First-principles data

Task: estimate the r²SCAN+rVV10 result for P42/nmc-phase ZrO2 (tetragonal) (pinned to the (111) surface mesh of the polar phase at -3% biaxial strain, own lowest-energy film orientation) (remark: the tetragonal cell is distorted, and is tetragonal only on average).
Answer: Z*(Zr), mean 5.23 e and Z*(O), mean -2.61 e